Q: What does DFT-HSE06 give for a Ge dangling bond (backed by three Ge) near the interface of HfO2 on Ge(001) (0.7 Å into the Ge from interface 2, the lower (001) face of Ge against HfO2, total charge 0, reaction: Ge• + HF → Ge-F + H) (remark: one path at one site in one model; the released atom ends up bonded, not free; an end point may not be fully relaxed; not checked against measurements)?
A: The initial-state energy relative to the isolated neutral dangling bond and gas-phase HF is -0.58 eV and the energy of the transition state with respect to the neutral dangling bond plus free HF is -0.49 eV.